Within r2SCAN+U, K4Ni3O6 [P1] is found to have an avg. Bader vol. (K) of 20.1 Å³, an avg. Bader vol. (Ni) of 12.9 Å³ and an avg. Bader vol. (O) of 15.3 Å³.
monoclinic Li3PmBi2S6 [C2/m, #12] was studied in HSE06 (remark: 4f levels left out), where its calculated direct gap Eg^dir equals 2.90 eV.
Within r2SCAN+rVV10, Ba6Te3SCl2 [C2/m] is found to have a number of 3p electrons per sulfur atom in filled states of 5.4, an occupied S 3p band centre relative to EF of -3.98 eV, a number of 3p electrons per chlorine atom in filled states of 5.8 and an occupied Cl 3p band centre relative to EF of -6.63 eV.
tetragonal Cu4TiTe4 [I-42m, #121] was studied in r2SCAN, where its DOS effective mass md* of the conduction band equals 2.3 mₑ, its conduction band effective density of states Nc at 300 K equals 8.6e+19 cm^-3, its energy offset of the second conduction band from the first equals 0.06 eV, its mh equals 1.2 mₑ, its mdh* equals 3.7 mₑ and its effective valence band density of states (300 K) equals 1.8e+20 cm^-3.
Within r2SCAN, KPrTiO4 [P4/nmm] is found to have a nearest-neighbour bond length d(Ti–O) of 1.74 Å, a nearest-neighbour bond length d(Pr–O) of 2.35 Å and a nearest-neighbour bond length d(K–O) of 2.71 Å.
monoclinic RbMoCl6 [C2/c, #15] was studied in r2SCAN+U+rVV10, where its E_f equals -1.3 eV per atom.
C3H4KN9O3 [P-1] was studied in HSE06, where its calculated direct gap Eg^dir equals 3.64 eV and its bandgap calculated with spin–orbit coupling (SOC) equals 3.64 eV.
Ti5WC5 [C2/m] was studied in r2SCAN, where its Ti 3d PDOS at EF (states/eV/Ti atom) equals 0.68, its W 5d PDOS at EF (states/eV/W atom) equals 0.31 and its C 2p PDOS at EF (states/eV/C atom) equals 0.12.
Within r2SCAN, tetragonal CdThV2O8 [I-4m2, #119] is found to have an electron effective mass of 1.60 mₑ.
Within r2SCAN, Ag3Ga7 [C2/m] is found to have a plasma energy of 7.44 eV, a square root of the mean-square Fermi velocity of 10.9 ×10⁵ m/s, a ρλ of 10.3 ×10⁻¹⁶ Ω m², a smallest intraband plasma frequency of 6.72 eV, a largest principal plasma frequency of 8.25 eV and a ρ × λ (best axis) of 8.83 ×10⁻¹⁶ Ω m².
orthorhombic Ho2CrS4 [Pca2_1, #29] was studied in r2SCAN, where its VB1–VB2 splitting in the spin channel of the VBM equals 0.00 eV.
Within r2SCAN, Pd12Bi3Sb [P4/mmm] is found to have an avg. Bader vol. (Pd) of 16.5 Å³, an avg. Bader vol. (Bi) of 19.0 Å³ and an avg. Bader vol. (Sb) of 17.3 Å³.
Within r2SCAN, orthorhombic Ca2Ag4Al5 [Immm, #71] is found to have an avg. Bader vol. (Ca) of 14.3 Å³, an avg. Bader vol. (Ag) of 25.9 Å³ and an avg. Bader vol. (Al) of 18.1 Å³.
Within r2SCAN, tetragonal La4Mg3Zn [P4/mmm, #123] is found to have an interband ε2 at 3 eV of 8.8 and an interband ε2 at 5 eV of 5.2.
Within r2SCAN+U+rVV10, orthorhombic KFeBr3 [Pnma, #62] is found to have a nearest-neighbour bond length d(Fe–Br) of 2.52 Å and a nearest-neighbour bond length d(K–Br) of 3.32 Å.
Within r2SCAN+rVV10, monoclinic KTcCl3 [C2/c, #15] is found to have a hole effective mass mh* at 6° to the [101] axis of 6.0 mₑ, an effective mass of holes in the b direction of 8.7 mₑ and a hole effective mass mh* at 3° to the [10−1] axis of 35 mₑ.